Calculated properties

| crystal | symmetry | case | method | result |
|---|---|---|---|---|
| hexagonal CN3Zr4 | P63/mmc | - | r²SCAN | formation energy -1.71 eV per atom |
| Mg12SbTe10I | P-4m2 | - | r2SCAN+rVV10 | formation energy -0.98 eV per atom |
| (111) pyrochlore Ca2O7Ta2 surface | - | - | r2SCAN+rVV10 | surface energy 1.70 J/m² |
| monoclinic AsIn8P7 | Pm | hydrogen interstitial | the study of a defect (r2SCAN+rVV10, against HSE06's band edges) | defect's formation energy in mid-gap, under the growth that favours it 1.62 eV |
| orthorhombic Ca2O7SbTa | Imma | ion: O, by: vacancy, directions: 1 | r2SCAN (on a learned potential's structures, which DFT didn't relax again where its forces were small, with any size correction from that potential's own relaxations) | migration barrier for O by vacancies along the easiest path 3.39 eV |
| Mg2TeO5 | Cmcm | - | HSE | theoretical least direct gap 4.31 eV; theoretical band gap with spin-orbit coupling 4.32 eV; density 4.38 g/cm³; energy above competing phases 32 meV/atom |
| Ta7Ru16Al9 | Fm-3m | - | r²SCAN | density 11.29 g/cm³; energy above competing phases 9 meV/atom; cohesive energy 6.71 eV/atom; states at Fermi level 0.34 per eV per atom |
| Ba2AgO3 | Immm | (001) surface | r2SCAN+rVV10 | surface energy 0.70 J/m² |